r²SCAN run on LaCu2Al9 (I41/amd, #141) finished: nearest-neighbour Cu–Al distance = 2.58 Å, nearest-neighbour La–Al distance = 3.34 Å
r²SCAN run on HfZrNi (Fmmm, #69) finished: shortest Ni–Ni bond length = 2.61 Å, nearest-neighbour Hf–Ni distance = 2.69 Å, nearest-neighbour Zr–Ni distance = 2.79 Å
r²SCAN run on La2RhIn (Cmcm) finished: nearest-neighbour La–Rh distance = 2.82 Å, nearest-neighbour Rh–In distance = 2.83 Å
r²SCAN run on V6Rh5Pd (Pm, #6) finished: shortest V–V bond length = 2.47 Å, nearest-neighbour V–Rh distance = 2.56 Å, nearest-neighbour V–Pd distance = 2.63 Å
r2SCAN+rVV10 run on CaLa2As3 (P-3m1, #164) finished: nearest-neighbour La–As distance = 3.02 Å, nearest-neighbour Ca–As distance = 3.05 Å
r²SCAN run on Ba3Ge2Si (Pnma) finished: nearest-neighbour Ge–Si distance = 2.47 Å, nearest-neighbour Ba–Si distance = 3.24 Å, nearest-neighbour Ba–Ge distance = 3.26 Å
r²SCAN run on Sc3Cu (Cmcm, #63) finished: nearest-neighbour Sc–Cu distance = 2.70 Å
r²SCAN run on YRh6Ge4 (P-6m2, #187) finished: nearest-neighbour Rh–Ge distance = 2.45 Å, nearest-neighbour Y–Ge distance = 3.10 Å
r2SCAN+U run on V2O3F3 (P1) finished: nearest-neighbour V–O distance = 1.62 Å, nearest-neighbour V–F distance = 1.85 Å
r²SCAN run on La2YMg6 (P6/mmm, #191) finished: shortest Mg–Mg bond length = 3.03 Å, shortest La–La bond length = 3.37 Å, shortest Y–Y bond length = 3.37 Å
r2SCAN+U run on trigonal Fe3B7O13I boracite finished: nearest-neighbour B–O distance = 1.38 Å, nearest-neighbour Fe–O distance = 2.02 Å, nearest-neighbour Fe–I distance = 2.85 Å
r2SCAN+rVV10 run on Tl3Ge2Br2Cl5 (I4/mmm) finished: nearest-neighbour Ge–Cl distance = 2.57 Å, nearest-neighbour Ge–Br distance = 2.76 Å, nearest-neighbour Tl–Br distance = 3.18 Å, nearest-neighbour Tl–Cl distance = 3.43 Å
r2SCAN+rVV10 run on Tl3Sb2AsTe6 (C2/m, #12) finished: nearest-neighbour As–Te distance = 2.93 Å, nearest-neighbour Sb–Te distance = 3.07 Å, nearest-neighbour Tl–Te distance = 3.33 Å
r2SCAN+rVV10 run on Tl3MgPu2S6 (C2/m, #12) finished: nearest-neighbour Mg–S distance = 2.67 Å, nearest-neighbour Pu–S distance = 2.73 Å, nearest-neighbour Tl–S distance = 3.19 Å
r²SCAN run on Ti3NiZn2 (P4mm, #99) finished: nearest-neighbour Ti–Ni distance = 2.54 Å, nearest-neighbour Ni–Zn distance = 2.57 Å, nearest-neighbour Ti–Zn distance = 2.64 Å
r²SCAN run on CaNi3Ge2 (P63/mmc, #194) finished: nearest-neighbour Ni–Ge distance = 2.32 Å, shortest Ni–Ni bond length = 2.52 Å, nearest-neighbour Ca–Ge distance = 3.06 Å